{"compound": "In3Lu4Ga", "space_group": "P4/mmm", "method": "PET-OMAD-S (machine-learned potential)", "remark": "without LO-TO splitting", "highest zone-center phonon [cm-1]": 157}
{"compound": "InCd₃", "space_group": "Pm-3m, No. 221", "method": "PBEsol", "remark": "without LO-TO splitting", "highest zone-center phonon [cm-1]": 123}